First-principles data

When a gold dopant on a molybdenum site (AuMo) in 2H-molybdenum(IV) selenide is calculated with HSE06 hybrid DFT, the emission width at 300 K (electron capture at charge 0) is 0.22 eV.